compound, space group, case, method, remark, result
diamond cubic Si, Fd-3m, "Ge on Si's site next to interstitial H, charge -1, C3v symmetry, local vibrational mode: the highest of 2, mainly a stretch of Si-H", HSE06 at r²SCAN's lattice, "rough, as the stretch pulls hard on its neighbours", "harmonic vibrational frequency (64-site supercell, single k-point) 1310 1/cm"
amorphous SiO2 with 4.1 OH per nm², -, "band of the C-H stretch of CH3 bonded to N (one mode per cell) at the reacting site after the step O-H* + SiMe3(NMe2) → O-SiMe2(NMe2)* + CH4, 1.5 nm² cell", rev-vdW-DF2, "such values missed their lab check in r2SCAN+rVV10; one small patch, and a learned potential made the glass; the product may have lower forms", harmonic wavenumber 2976 1/cm
4H-SiC, P63mc, "Cl on C's site next to interstitial H, 4H polytype, charge -1, C1 but nearly Cs symmetry, local vibrational mode: the 2nd highest of 3", r²SCAN, -, harmonic wavenumber 1424 1/cm; harmonic vibrational frequency of the deuterated defect (H → D) 1054 1/cm
β-silicon nitride, -, "B_Si-Hᵢ pair, charge 0, C1 symmetry, local vibrational mode: the 2nd highest of 4, a bend or wag of H across its bond to N", r²SCAN, -, harmonic wavenumber 1225 1/cm; ω_harm (defect B: ¹¹B → ¹⁰B) 1229 1/cm; harmonic vibrational frequency with one ¹⁴N atom 1.01 Å from the defect's H replaced by ¹⁵N 1218 1/cm
(0001)-oriented α-Al₂O₃ with a hydroxylated surface (15.3 bridging OH sites/nm²), -, "gain peak (mostly the antisymmetric deformation of CH3 bonded to Si; the higher in wavenumber of 2 such) in the infrared difference spectrum (after less before, reacting groups only, field normal to the surface, 20 cm-1 line width) of the step O-H* + SiMe3Cl → O-SiMe3* + HCl, 1.4 nm² cell", r²SCAN+rVV10, such values missed their lab check in r2SCAN+rVV10; the product may have lower forms, harmonic wavenumber 1487 1/cm
monoclinic HfO2, P21/c, "Si on Hf's site next to interstitial Cu, charge +1, C1 symmetry, local vibrational mode: the only one, mainly a stretch of O-Si", RPBE at r²SCAN's lattice, "its lab check passed, but had no case like this; the structure may be metastable in r2SCAN; may lie within the host's longitudinal optical band", harmonic wavenumber 816 1/cm
AlN(0001) with 0.75 ML OH and 0.25 ML H₂O on the top-layer Al atoms, -, "band of the Al-O stretch of OH2 bonded to Al (mixed with the motion of the slab's own bonds; 2 modes per cell), 1.0 nm² cell", r²SCAN+rVV10, the slab has an unscreened polarization field; noisy force constants, harmonic freq. (intensity-weighted avg.) 606 1/cm; harmonic frequency with H replaced by D 588 1/cm
zinc-blende SiGe, F-43m, "vacancy of Si next to interstitial H, an ordered alloy, charge +1, C3v symmetry, local vibrational mode: the highest of 2, mainly a stretch of Ge-H", PBEsol at r²SCAN's lattice, the cell may be too small, "harmonic vibrational frequency (64-site supercell, single k-point) 1899 1/cm"